At the PBEsol level, AlB3Sb2As2 [Cmm2] shows a ρ of 5.169 g/cm³, a mean nearest-neighbor separation of 2.219 Å, a cell parameter a of 7.380 Å, a lattice constant b of 7.475 Å, a c of 5.273 Å and a mean nearest-neighbour (NN) distance of antimony for a coordination number of 4 of 2.348 Å.
At the PBE+D3(BJ) level, Sb3AsP4 [P1] shows a ρ of 5.299 g/cm³, a mean nearest-neighbor separation of 2.482 Å, a cell parameter a of 5.656 Å, a lattice constant b of 5.657 Å, a c of 5.877 Å and a mean nearest-neighbour (NN) distance of arsenic for a coordination number of 3 of 2.395 Å.
At the PBEsol level, CsRbPb2Sn2O7 [P3] shows a ρ of 5.687 g/cm³, a mean nearest-neighbor separation of 2.159 Å, a cell parameter a of 6.172 Å, a c of 8.694 Å, a mean nearest-neighbour (NN) distance of cesium for a coordination number of 9 of 3.200 Å and a mean nearest-neighbour (NN) distance of rubidium for a coordination number of 9 of 3.183 Å.
At the PBEsol level, InGaSc2O6 [Cm] shows a ρ of 5.203 g/cm³, a mean nearest-neighbor separation of 1.997 Å, a cell parameter a of 11.38 Å, a lattice constant b of 3.151 Å, a c of 6.834 Å and a lattice parameter β (conventional cell) of 105.3 deg.